compound; symmetry; system; functional; result
SiGeS4; No. 7; 2/2 superlattice; G0W0+BSE; "binding energy E_b of the lowest-energy direct exciton 0.684 eV; spectral position of the lowest-energy bright exciton 3.916 eV; refractive index at λ = 589 nm from the Bethe–Salpeter equation 2.396"
Y2H2ClI3; No. 156; -; HSE06+BSE; "binding energy E_b of the lowest-energy direct exciton 0.424 eV; spectral position of the lowest-energy bright exciton 3.732 eV; refractive index at λ = 589 nm from the Bethe–Salpeter equation 2.480"
LiCaCl3; R3c; -; HSE06+BSE; "binding energy E_b of the lowest-energy direct exciton 1.022 eV; spectral position of the lowest-energy bright exciton 6.202 eV; refractive index at λ = 589 nm from the Bethe–Salpeter equation 1.826"
GaSe; -; free-standing 2D crystal; HSE06+BSE; binding energy E_b of the lowest-energy direct exciton 0.542 eV